Computed values

Q: What does rMGGAC give for Hf3Al in Pm-3n?
A: The D(E) averaged from about 0.2 eV below to about 0.2 eV above E_F is 0.905 states/eV per atom.

Task: estimate the r2SCAN+SOC result for NbBaS3 in #221 (+0.5% biaxial strain in the (001) plane).
Answer: D(E) averaged from about 0.2 eV below to about 0.2 eV above E_F 0.283 states/eV per atom, strain energy per atom 0.581 meV/atom and mean in-plane normal stress in the tension-positive convention 0.841 GPa

Task: estimate the PBEsol result for Al3CuNi4 in #47 (remark: doubtful: it relaxed to a cell whose proportions differ from the given one's by over 8%).
Answer: D(E) averaged from about 0.2 eV below to about 0.2 eV above E_F 0.556 states/eV per atom

Q: What does r2SCAN+rVV10 give for SnHgGePAs in #6?
A: The D(E) averaged from about 0.2 eV below to about 0.2 eV above E_F is 0.046 states/eV per atom.